Calculated properties

compound & space group & method & result \\
\hline
Mn2 S4 Sc1 & P4$_{1}$ & r²SCAN & Mn–S nearest-neighbor distance 2.36 Å; Sc–S nearest-neighbor distance 2.53 Å \\
CaMgAu & Pnma & r²SCAN & incompressibility 54 GPa \\